{"compound": "NbB2", "space_group": "P6/mmm", "system": "Y migration by the vacancy mechanism, on Nb's site, paired with a vacancy of Nb", "method": "r2SCAN meta-GGA", "Bader charge on Y in the most stable configuration [e]": 1.52, "magnetic moment of Y in the lowest-energy state [Bohr magnetons]": 0, "relaxation volume in the lowest-energy state [Å^3]": 1.8, "minimum Y-B distance in the ground state [Å]": 2.49, "minimum Y-Nb distance in the ground state [Å]": 3.12}
{"compound": "NbSi2 (niobium disilicide)", "space_group": "P6_222", "system": "Y-for-Si substitution (YSi)", "method": "r2SCAN meta-GGA", "Bader charge on Y [e]": 1.35, "Y magnetic moment [Bohr magnetons]": 0, "defect relaxation volume [Å^3]": 16.4, "nearest Y–Si separation [Å]": 2.74, "nearest Y–Nb separation [Å]": 2.80}